Computed values

r2SCAN on r2SCAN+rVV10 geometries predicts that a Cl atom (bonded to Mo, and to Al of the surface; one of 2 alike) of intact adsorbed MoOCl4 on bare α-Al2O3(0001) (coverage 0.73 per nm²) (remark: partly dissociated, with a bond stretched by over 18%; a bond of the surface opens) has a ground-state Bader charge of Cl of -0.76 e, a q_Bader(Cl) with the core hole (hole charge included) of 0.01 e, a core-hole-induced increase in the adsorbate's Bader electron count (overestimates CT) of 0.18 and a full span of initial-state Cl 2p3/2 XPS shifts within the set of like atoms (highest − lowest) of 0.23 eV. r2SCAN+rVV10//rev-vdW-DF2 predicts that an adlayer of SiF on Si-terminated tetragonal WSi2(112) (1.24 nm² cell) (remark: not checked against measurements; the surface itself rearranges; lies above a mixture of thinner and denser layers in rev-vdW-DF2) has a Ē_f per adsorbate (θ = 3.2 nm⁻², zero of energy: HF(g), SiH4(g), H2(g)) of -1.41 eV. harmonic transition-state theory on r2SCAN+rVV10//rev-vdW-DF2 predicts that the dissociation of Mo((CH3)3CNH2)(NH2)* into Mo(NH2)* and (CH3)3CNH2* on Mo/N-terminated β-Mo2N(001) (remark: the same calculation in rev-vdW-DF2 missed its lab check on barriers; an earlier saddle may be higher) has a log10(k1/s⁻¹), forward step, T = 200 °C of 4.6, a log10(k1/s⁻¹), forward step, T = 300 °C of 6.1, a log10(k1/s⁻¹), forward step, T = 400 °C of 7.1 and a log10 of the reverse rate constant in s⁻¹ at 300 °C, per site at unit coverages of 5.5. PBEsol gives AlN (wurtzite), Be content 8.33% and Zr content 8.33% of cation sites (zero external stress, random alloy modelled by one Al40Be4Zr4N48 SQS) (remark: the same calculation in r2SCAN+rVV10 missed its lab check) a high-frequency relative permittivity ε∞ perpendicular to c of 5.03 and an out-of-plane optical dielectric constant (parallel to c) of 5.35. r²SCAN gives a phosphorus–carbon defect pair (P_Si–C_Si) in beta-trisilicon tetranitride (charge +1, Cs symmetry, atom: the defect's P, with 4 N as neighbours) an Einstein wavenumber ν̃_E in the stiffest direction with the remaining atoms held fixed of 743 cm^-1, an Einstein-oscillator wavenumber ν̃_E for one atom vibrating along its second-stiffest axis in an otherwise rigid lattice of 598 cm^-1 and a ν̃_E (softest axis, all other atoms fixed) of 574 cm^-1. PBEsol ΔSCF on r2SCAN+rVV10 geometries gives a Si atom (in C3H9Si; bonded to 3 C, and to Si of the surface) of reacted SiMe3Cl (split into C3H9Si (on Si) and Cl (on Si)) on clean (010)-oriented NiSi surface (Pnma convention, b shorter than a and c) (surface coverage 0.89 nm⁻²) (remark: not checked against measurements; the thin slab distorts; the surface is metastable, as it has a lower form; other products may be lower) a binding-energy shift ΔEB of the Si 2p3/2 level from that of Si bound to 3 C and Cl in gaseous (CH3)3SiCl after addition of the adsorbate-free surface's work function φ of -2.67 eV. PBEsol predicts that famatinite (Cu3S4Sb) (r2SCAN-relaxed structure) (remark: it has a gap, or nearly one, in some functional, so may be no metal) has a ρλ along the a axis at constant λ of 66.3 ×10⁻¹⁶ Ω m², a ρλ along the c axis at constant λ of 86.3 ×10⁻¹⁶ Ω m² and a ρ0λ from the directionally averaged conductivity in the constant-mean-free-path approximation of 71.9 ×10⁻¹⁶ Ω m². RPBE//rev-vdW-DF2 gives the reaction Al(CH3CH(CH2)CH3)Cl2* → AlCl2* + CH3CH(CH2)CH3* on Al-terminated RuAl(100) (remark: this method puts whole depositions too far uphill) a surface reaction energy ΔE, each adsorbate in its own cell of 0.54 eV. r2SCAN+rVV10 predicts that a free-standing (100) film of 6 cation layers cut from non-polar orthorhombic (Pbcn) Hf0.5Zr0.5O2 (indexed on a 4.9 × 5.7 × 5.2 Å cell, Hf and Zr in alternate planes, with 1 H2O taken up on each face per 30 Å² cell) (remark: not checked against measurements; sensitive to the arrangement of H; the k-mesh can miss a band edge) has a mean ionization potential (IP) of the top and bottom surfaces of 6.80 eV, an electron affinity E_vac − EC (avg. of both sides) of 2.44 eV and a theoretical E_gap (counting any surface states) of 4.36 eV. rev-vdW-DF2//r2SCAN+rVV10 gives the reaction Ru(tmm)(CO)3 → Ru(tmm)(CO)2* + CO* (Ru(tmm)(CO)3 = tricarbonyl(trimethylenemethane)ruthenium) at a full inhibitor layer of bis(dimethylamino)dimethylsilane (bound by SiMe2(NMe2)2 → SiC6H17N2* + ½ H2; 1.9 per nm²) on clean ruthenium (0001) surface (supercell area of 1.57 nm²) (remark: not checked against measurements; the inhibitors move aside, over an unknown barrier; the top may be a constrained point on the way into the layer) an ETS − E(separated reactants) of 1.05 eV and an increase in TS energy caused by the inhibitor, relative to the uninhibited surface, each at its best site of 4.38 eV. transition-state theory on r2SCAN+rVV10 (no better than guessing on published processes) predicts that the initial uptake of tricarbonyl(1,3-cyclohexadiene)ruthenium after the inhibitor (dimethylamino)trimethylsilane (100 Pa; a full layer wherever it stays) on bare Ru(0001) versus methylated amorphous SiO2 (a model of SiOCH), with 2.8 Si-CH3 and 1.4 OH per nm² (precursor at 10 Pa) (remark: this method missed its lab check on sticking probabilities; first steps on ideal surfaces, not a film's selectivity; one patch of a glass that a learned potential made; the limits are for a further step that takes 1 s or no time; the slab may have a lower form; this approach missed its lab check on selectivity; uptake on Ru(0001) is rough; uptake on SiOCH may be too low) has a lower limit of log10 of the uptake-rate ratio Ru(0001)/SiOCH at 150 °C of 18.1, a lower limit of log10 of the uptake-rate ratio Ru(0001)/SiOCH at 250 °C of 14.6, a lower limit of log10 of the uptake-rate ratio Ru(0001)/SiOCH at 350 °C of 12.1, an upper limit of log10 of the uptake rate on Ru(0001) over that on SiOCH at 150 °C of 46.6, an upper limit of log10 of the uptake rate on Ru(0001) over that on SiOCH at 250 °C of 37.8 and an upper limit of log10 of the uptake rate on Ru(0001) over that on SiOCH at 350 °C of 31.9. r2SCAN+rVV10 predicts that atomic N adsorbed on α-cristobalite SiO2(101) with 4.9 F per nm² (coverage of 0.61 nm⁻²) (remark: at best metastable, as a reacted form is lower in r2SCAN+rVV10; a bond of the surface opens) has a shortest interfacial N-Si bond, adsorbate N to substrate Si of 1.75 Å and a shortest interfacial N-O bond, adsorbate N to substrate O of 1.40 Å.